At the hybrid DFT (HSE06) level, the Si_2Ge≡Ge• dangling bond with added Cl, near the SiO2/relaxed Si0.5Ge0.5(001) interface (located in Si0.5Ge0.5, interface 1 at a distance of 0.9 Å) (remark: one site in one model; shallow levels aren't counted; a lower structure may be missing) shows an equilibrium defect charge state across the full band gap of Si0.5Ge0.5 of 0.00 e. At the HISS level, P on Si's site near the interface of pseudomorphic Si0.5Ge0.5 on Si(001) (depth in Si = 3.4 Å, relative to interface 1) (remark: one site in one model; shallow levels aren't counted) shows an equilibrium defect charge state across the full band gap of Si0.5Ge0.5 of 1 e.